orthorhombic OsB2, (100) surface plane, 4.3 Å film by PBE => vacuum work function 5.02 eV